With ωB97X-D3(BJ), we obtain for the pre-reactive complex for the protonolysis reaction YCl3 + HI → YCl2I + HCl in the gas phase (multiplicity = 1) an Y–Cl distance (bond broken in the reaction) of 2.46 angstrom, a Mayer bond order (MBO) of the Y–Cl bond cleaved during the reaction of 0.97, a H–I distance (bond broken in the reaction) of 1.61 angstrom, a Mayer bond order (MBO) of the H–I bond cleaved during the reaction of 0.95, a r(Y–I) for the bond made in the reaction of 3.06 angstrom and a MBO(Y–I) for the bond formed during the reaction of 0.38.